Calculated properties

SrRh2 (Fd-3m); PET-OMat-S (machine-learned potential); formation energy: -0.2 eV per atom
PdNi2ZnSb4 (P2/m, monoclinic), -3% biaxial strain parallel to (100); PBE; mean density of states in a window of roughly ±0.2 eV centred on E_F: 0.409 states/eV per atom; E(ε) − E(0): 18.54 meV/atom; average in-plane normal stress (+ tensile, − compressive): -4.922 GPa
Mn3Ni2AgP3 (Amm2, orthorhombic), +0.8% biaxial strain parallel to (001); LDA; magnetic moment: 0.7 μB per atom
scandium niobate (ScNbO4) (P-4m2, tetragonal); MACE-MPA-0 (machine-learned potential); average volume per atom: 11 A^3/atom
ordered In0.5Al0.5P (P-4m2, tetragonal), uniaxial strain ε = -2% along [001]; PBEsol; lowest optical phonon frequency at Γ (imaginary shown as negative): 95.38 1/cm
ordered Mo0.75W0.25S2 (Imm2, orthorhombic), under biaxial strain of +2% in the (010) plane, other dimensions fixed; PET-OMat-S+D3(BJ) (machine-learned potential); E(ε) − E(0): 11.64 meV/atom; average in-plane normal stress (+ tensile, − compressive): 5.112 GPa
Cd2TiO4 (Pbam, orthorhombic); SevenNet-l3i5 (machine-learned potential); B_0: 146 GPa
NbW3Si8 (Cmmm, orthorhombic); r²SCAN; mean density of states in a window of roughly ±0.4 eV centred on E_F: 0.222 states/eV per atom
h-BN (P63/mmc), at 1.5 GPa; HSE06@PBE; calculated electronic band gap: 4.6 eV [expt.: BN (hexagonal, P63/mmc) at ambient pressure: band gap 6.4 eV (approximate)]
hexagonal NiSe (P63/mmc), +2% biaxial strain in the (11-20) plane; LDA; calculated electronic band gap: 0.0 eV
SnC2O6 (C2, monoclinic), applied [001]–[010] shear of +0.75%; PBEsol; hole effective mass (harmonic mean over directions): 2.086 m_0; E(ε) − E(0): 0.026 meV/atom; shear component of the stress tensor: 0.110 GPa
T′-phase praseodymium cuprate, +0.5% biaxial strain parallel to (001); PBE; magnetic moment: 0.5 μB per atom
Ti8CN3 (C222, orthorhombic), at a pressure of 8 GPa; PBE; mean density of states in a window of roughly ±0.4 eV centred on E_F: 0.498 states/eV per atom
hafnium ditelluride (HfTe2) (P-3m1, trigonal), +1% biaxial strain parallel to (0001); rev-vdW-DF2; average volume per atom: 32 A^3/atom
W3Ta (P2/m, monoclinic); PBE; polycrystalline Poisson's ratio ν (Hill average): 0.303; polycrystalline longitudinal elastic wave velocity v_l: 4.934 km/s; isotropic aggregate V_S: 2.623 km/s; Debye temperature from elastic constants: 342.3 K
MgZn5O6 (Cm), -0.8% biaxial strain in the (001) plane; SevenNet-l3i5 (machine-learned potential); E(ε) − E(0): 0.819 meV/atom; average in-plane normal stress (+ tensile, − compressive): -1.328 GPa
NbTe2 (R3m); rVV10; crystallographic density D_x: 6.859 g/cm³; average distance from each atom to its closest neighbor: 2.843 Å; unit-cell parameter a: 3.740 Å; c-axis lattice parameter: 20.88 Å; mean distance between the niobium site and the 6 closest atoms: 2.844 Å [expt.: NbTe2 (C2/m): density 7.62 g/cm³]
WReSe4 (P-6m2); PBE+D3(BJ); formation energy: -0.3 eV per atom
RuNi3Si8 (Cmmm); PBEsol; maximum distance from Ru to its first-shell neighbors: 2.397 Å
HfNb2CN2 (P3m1); PBEsol; average volume per atom: 11 A^3/atom
ordered Zr0.25Hf0.75O2 (C222, orthorhombic); PBEsol; crystallographic density D_x: 7.527 g/cm³; average distance from each atom to its closest neighbor: 2.050 Å; unit-cell parameter a: 5.628 Å; b-axis lattice constant: 10.51 Å; c-axis lattice parameter: 5.628 Å; mean distance between the hafnium site and the 6 closest atoms: 2.072 Å
Pb2SnSeTe2 (P-3m1, trigonal); HSEsol; calculated min. direct gap: 0.725 eV
PtPdBr8 (Imm2, orthorhombic); PBE; average volume per atom: 29 A^3/atom
NiPt6Ge (P4/mmm, tetragonal); SevenNet-0 (machine-learned potential); average volume per atom: 15 A^3/atom